With LAK ΔSCF on r2SCAN geometries, we obtain for a W atom (bonded to 2 O at 2.10 to 2.14 Å and 6 W at 2.66 to 3.29 Å; in the electrode's outer plane) in a stack of monoclinic HfO2(010) between W(110) electrodes (remark: atoms' shifts narrowly missed their lab check; one small model of the interface) a core-level W 4f7/2 binding energy (from the Fermi level, calibrated to one measured line) of 31.65 eV and a core-level W 4f binding-energy shift (relative to the mean line inside the electrode) of 0.58 eV.
Calculations on a surface W atom (bonded to 10 W, and to N of the adsorbate; 0.1 Å above the adsorbate-free surface's top heavy atom; one of 2 alike) beside the adsorbed product of the step SiMe3(NMe2) → SiMe3* + NMe2* on bare W(110) (coverage 0.88 per nm²) with r2SCAN ΔSCF on r2SCAN+rVV10 geometries (remark: its lab check passed, but had no case like this; the product may have lower forms) yield a core-level W 4f7/2 binding energy (from the Fermi level, calibrated to one measured line) of 31.21 eV, a core-level W 4f7/2 binding-energy shift (relative to the substrate's own line) of -0.18 eV, an initial-state part of the W 4f7/2 shift (relative to the substrate's own line) of -0.03 eV and a final-state (screening) part of the W 4f7/2 shift (relative to the substrate's own line) of -0.15 eV.
With PBEsol ΔSCF on r2SCAN geometries, we obtain for a W atom (bonded to 1 O at 1.91 Å and 10 W at 2.70 to 3.30 Å; in the electrode's outer plane) in a stack of amorphous SiO2 capacitor with W(110) electrodes and 1.8 excess O atoms per nm² (remark: atoms' shifts narrowly missed their lab check; one small model of the interface; the stack has a lower, rebuilt form) a core-level W 4f7/2 binding energy (from the Fermi level, calibrated to one measured line) of 31.55 eV, a core-level W 4f binding-energy shift (relative to the mean line inside the electrode) of 0.40 eV, an initial-state part of the W 4f shift (relative to the mean line inside the electrode) of 0.48 eV and a final-state (screening) part of the W 4f shift (relative to the mean line inside the electrode) of -0.08 eV.
With PBEsol ΔSCF on r2SCAN geometries, we obtain for a W atom (bonded to 1 O at 2.06 Å and 10 W at 2.69 to 3.25 Å; bonded to the added O; 4.4 Å into the electrode from the electrode's outer plane) at interstitial O (3.3 Å into the electrode from the electrode's outer plane) in a stack of amorphous Al2O3 capacitor with W(110) electrodes and 6.2 excess O atoms per nm² (remark: atoms' shifts narrowly missed their lab check; one small model of the interface; the stack has a lower, rebuilt form) a core-level W 4f7/2 binding energy (from the Fermi level, calibrated to one measured line) of 31.34 eV, a core-level W 4f binding-energy shift (relative to the mean line inside the electrode without the defect) of 0.18 eV, an initial-state part of the W 4f shift (relative to the mean line inside the electrode without the defect) of 0.28 eV and a final-state (screening) part of the W 4f shift (relative to the mean line inside the electrode without the defect) of -0.10 eV.
Calculations on a W atom (in F4W; bonded to 4 F, and to N of the surface) of reacted WF6 (split into F4W (on N and Si) and 2 × F (on Si)) on pristine β-Si3N4(0001) (coverage 0.67 × 10¹⁴ cm⁻²) with HSE06 ΔSCF on r2SCAN+rVV10 geometries (remark: its lab check passed, but had no case like this; the surface is metastable, as it has a lower form; its calibration, in a metal, may not carry over; other products may be lower; less sure, as electrons probably drifted into a level that the hole pulls down; functionals disagree widely; less sure for a transition metal in a compound) yield a core-level W 4f7/2 binding energy (from the vacuum level of the adsorbate-free surface, calibrated to one measured line) of 42.46 eV.
Calculations on a W atom (in F5W; bonded to 5 F, and to 2 O of the surface) of reacted WF6 (split into F5W (on Hf and O) and F (on Hf)) on bare monoclinic HfO2(-111) (coverage 0.76 per nm²) with r2SCAN ΔSCF on r2SCAN+rVV10 geometries (remark: its lab check passed, but had no case like this; its calibration, in a metal, may not carry over; other products may be lower; less sure, as electrons probably drifted into a level that the hole pulls down; functionals disagree widely; less sure for a transition metal in a compound) yield a core-level W 4f7/2 binding energy (from the vacuum level of the adsorbate-free surface, calibrated to one measured line) of 41.69 eV.
With RPBE ΔSCF on r2SCAN+rVV10 geometries, we obtain for a W atom (bonded to 6 F, and to O of the surface) of intact adsorbed WF6 on half-monolayer (2×1) phase of O in triply coordinated sites on Mo(110) (coverage 0.89 × 10¹⁴ cm⁻²) (remark: its lab check passed, but had no case like this; its calibration, in a metal, may not carry over; less sure for a transition metal in a compound) a core-level W 4f7/2 binding energy (from the Fermi level, calibrated to one measured line) of 34.84 eV.
Calculations on a W atom (in F4W; bonded to 4 F, and to Ru of the surface) of the adsorbed product of the step WF5* → WF4* + F* (earlier: WF6 dissociates at its bond to F) on clean (0001) surface of ruthenium (coverage 0.99 × 10¹⁴ cm⁻²) with r2SCAN ΔSCF on r2SCAN+rVV10 geometries (remark: its lab check passed, but had no case like this; its calibration, in a metal, may not carry over; the product may have lower forms; less sure for a transition metal in a compound) yield a core-level W 4f7/2 binding energy (from the Fermi level, calibrated to one measured line) of 33.71 eV.
With r2SCAN ΔSCF on r2SCAN+rVV10 geometries, we obtain for a W atom (bonded to 6 C, and to Si of the surface) of intact adsorbed W(CO)6 on clean C54-TiSi2(001) slab (coverage 0.64 × 10¹⁴ cm⁻²) (remark: its lab check passed, but had no case like this; the thin slab distorts; the surface is metastable, as it has a lower form; its calibration, in a metal, may not carry over; at best metastable, as a reacted form is lower; less sure for a transition metal in a compound) a core-level W 4f7/2 binding energy (from the Fermi level, calibrated to one measured line) of 31.26 eV.
With HSE06 ΔSCF on r2SCAN+rVV10 geometries, we obtain for a W atom (bonded to O and 4 Cl) of gaseous tetrachlorooxotungsten (WOCl4) (in the isolated-molecule limit) (remark: its lab check passed, but lacked some of these elements; its calibration, in a metal, may not carry over; functionals disagree widely; less sure for a transition metal in a compound) a core-level W 4f7/2 binding energy (from the vacuum level, calibrated to one measured line) of 43.46 eV.
Calculations on a W atom (bonded to 6 F, and to Ru of the surface) of intact adsorbed WF6 on bare RuAl(110) (coverage 1.00 per nm²) with PBEsol ΔSCF on r2SCAN+rVV10 geometries (remark: its lab check passed, but had no case like this; partly dissociated, with a bond stretched by over 18%; its calibration, in a metal, may not carry over; at best metastable, as a reacted form is lower; less sure for a transition metal in a compound) yield a core-level W 4f7/2 binding energy (from the Fermi level, calibrated to one measured line) of 33.85 eV.